formula	space group	method	result
tetragonal Ge3InNi4Y2	P-4m2	r2SCAN	volume 16.5 Å³ per atom
monoclinic N6Na3NbPa2	C2/m	r2SCAN	electron density of states mass 1.5 m_e; effective density of conduction states at 300 K 4.7e+19 per cm³; distance to the next conduction band 0.68 eV; hole mass 1.5 m_e; hole density of states mass 3.7 m_e; effective density of valence states at 300 K 1.8e+20 per cm³
monoclinic CuMnO6Rh	C2/c	r²SCAN+U	net moment 0.00 μB per atom
monoclinic Cu2Ni	C2/m	r2SCAN	states at the Fermi level 0.53 per eV per atom